Computed values

* Zn$_{15}$P$_{2}$S$_{13}$ (P1, no. 1), dopants close together: DFT (PBE) (remark: doubtful) total magnetic moment per cell 0.109 μ_B, maximum atom-resolved spin moment 0.020 μ_B, pairwise interaction energy ΔE$_{int}$ (positive = repulsive) -0.517 eV
* ZnGeN2 (P3m1), neutral N interstitial, 36-atom cell: DFT (PBEsol) (remark: doubtful) total magnetic moment per cell 0.121 μ_B, maximum atom-resolved spin moment 0.007 μ_B